Simulation summary

Calculations on substitutional nitrogen on the phosphorus site (N_P) (site 4 of 8) in Al₃Ga₅P₈ (space group Cm) (1 in every 16 substituted) with DFT (LDA) (remark: doubtful: it includes the strain energy of another functional's geometry) yield an energy of substitution of 0.26 eV. Calculations on substitutional chromium on the molybdenum site (Cr_Mo) in MoLa₂O₆ (space group P2₁/c) (1 in every 4 substituted) with r²SCAN-L (remark: doubtful: it includes the strain energy of another functional's geometry) yield an energy of substitution of 2.47 eV. Calculations on substitutional nickel on the rhodium site (Ni_Rh) in Rh₂FeHf₃ (space group P4/mmm) (1 in every 8 substituted) with PET-OMat-S (machine-learned potential) yield an energy of substitution of 0.99 eV. With PET-MAD-S 1.6 (machine-learned potential), we obtain for I substituting for Se (site 2 of 2) in Pb2SeTe (space group P2/m) (1 in 6) an energy of substitution of 0.28 eV.